Calculated properties

- wurtzite AlN alloyed with In at 8.33% of the cation sites, (0001) film, εxx = εyy = +1%, single SQS cell (Al44In4N48): r2SCAN (remark: the same calculation in r2SCAN+rVV10 missed its lab check) ε∞,⊥ 4.40, electronic dielectric constant along [0001] 4.57